Ta3N5 (Cmcm), Hf on Ta's site, site 4c at 0 0.2 0.25, in equilibrium with the phases into which the crystal would decompose by r2SCAN with HSE06 band edges → formation energy with Fermi level in mid gap 0.72 eV
Hf3GeO8 (I-42m), Ge on Hf's site, site 4d at 0 0.5 0.25, in the growth that favours it most by r2SCAN with HSE06 band edges (remark: further charges may be stable) → formation energy with Fermi level in mid gap 0.31 eV
beta-zirconium nitride bromide, Nb substitutional on Zr, in the growth that favours it most by r2SCAN+rVV10 with HSE06 band edges (remark: further charges may be stable) → formation energy with Fermi level in mid gap -0.25 eV
cubic barium zirconate (Pm-3m), Al substitutional on Zr, in the growth that favours it most by r2SCAN with HSE06 band edges → formation energy with Fermi level in mid gap 0.42 eV
H-type La2Si2O7 (P-1), As on Si's site, site 2i at 0.16 0.81 0.09, in the growth that favours it most by r2SCAN with HSE06 band edges → formation energy with Fermi level in mid gap 0.79 eV
NbO4Sb (Pna2_1), F substitutional on O, site 4a at 0.08 0.7 0.44, in the growth that favours it most by r2SCAN with HSE06 band edges (remark: further charges may be stable) → formation energy with Fermi level in mid gap -0.54 eV
baddeleyite-type titanium dioxide (P2_1/c), Al substitutional on Ti, in the growth that favours it most by r2SCAN with HSE06 band edges → formation energy with Fermi level in mid gap 1.02 eV
In4O12Sn3 (P1), native In interstitial, in the growth that favours it most by r2SCAN with HSE06 band edges (remark: further charges may be stable) → formation energy with Fermi level in mid gap -0.64 eV
cesium hexafluorohafnate (Cs2HfF6) (P-3m1), Sc substitutional on Hf, in the growth that favours it most by r2SCAN with HSE06 band edges (remark: further charges may be stable) → formation energy with Fermi level in mid gap -0.97 eV
B2Ba4N4O (Cmce), La substitutional on Ba, site 8f at 0 0.19 0.31, in the growth that favours it most by r2SCAN with HSE06 band edges (remark: further charges may be stable) → formation energy with Fermi level in mid gap -0.33 eV
BaMgO2 (Cmcm), Cl on O's site, site 4c at 0 0.69 0.25, in the growth that favours it most by r2SCAN with HSE06 band edges (remark: further charges may be stable) → formation energy with Fermi level in mid gap 0.16 eV
Mg6O8Zr (Fm-3m), Nb substitutional on Zr, in the growth that favours it most by r2SCAN with HSE06 band edges (remark: The perfect crystal gains by a distortion that a defect or a carrier set off in another calculation, so it is probably unstable at 0 K, and these numbers are for the undistorted form) → formation energy with Fermi level in mid gap -1.42 eV
double perovskite Ba2MgWO6 (Fm-3m), F on O's site, in the growth that favours it most by r2SCAN with HSE06 band edges (remark: further charges may be stable) → formation energy with Fermi level in mid gap -0.70 eV
Rb2NaAl6F21 (C2), V on Al's site, site 4c at 0.19 0.22 0.31, in the growth that favours it most by r2SCAN with HSE06 band edges (remark: By its imaginary polar vibration the perfect crystal would distort at 0 K, and these numbers are for the undistorted form) → formation energy with Fermi level in mid gap 0.22 eV
monoclinic HfO2 (P21/c), Sc on Hf's site, in the growth that favours it most by r2SCAN with HSE06 band edges → formation energy with Fermi level in mid gap -0.39 eV
tin(IV) sulfite (Sn(SO3)2) (P2_1/c), Sb substitutional on Sn, in the growth that favours it most by r2SCAN with HSE06 band edges → formation energy with Fermi level in mid gap 1.31 eV
scandium(III) sulfide (Sc2S3) (Fddd), Gd substitutional on Sc, site 16g at 0.12 0.12 0.38, in the growth that favours it most by r2SCAN with HSE06 band edges → formation energy with Fermi level in mid gap 0.35 eV
BiO6VZn2 (P-1), Mo substitutional on vanadium, in the growth that favours it most by r2SCAN with HSE06 band edges → formation energy with Fermi level in mid gap 0.04 eV
In7AlAs8 (F-43m), interstitial In, in the growth that favours it most by r2SCAN+rVV10 with HSE06 band edges (remark: further charges may be stable) → formation energy with Fermi level in mid gap 1.80 eV
tetragonal strontium hafnate, Ni substitutional on Hf, in the growth that favours it most by r2SCAN with HSE06 band edges (remark: further charges may be stable; The perfect crystal gains by a distortion that a defect or a carrier set off in another calculation, so it is probably unstable at 0 K, and these numbers are for the undistorted form) → formation energy with Fermi level in mid gap -0.29 eV
CaGe2MgO6 (C2/c), Ca-on-Mg antisite defect, in the growth that favours it most by r2SCAN with HSE06 band edges → formation energy with Fermi level in mid gap 0.41 eV
ordered Mg0.125Cd0.875O (P3m1), Cd-on-Mg antisite defect, in the growth that favours it most by r2SCAN with HSE06 band edges (remark: Its formation energy is below zero at every Fermi level, so either the crystal takes up this defect in bulk, or a competing phase that would limit it isn't listed) → formation energy with Fermi level in mid gap -0.16 eV
Hf3O3N2 (Cm), C on O's site, site 2a at 0.17 0 0.87, in the growth that favours it most by r2SCAN with HSE06 band edges (remark: further charges may be stable) → formation energy with Fermi level in mid gap 2.82 eV
SrV2O6 (C2/m), Cr on V's site, in the growth that favours it most by r2SCAN with HSE06 band edges (remark: The perfect crystal gains by a distortion that a defect or a carrier set off in another calculation, so it is probably unstable at 0 K, and these numbers are for the undistorted form) → formation energy with Fermi level in mid gap 1.47 eV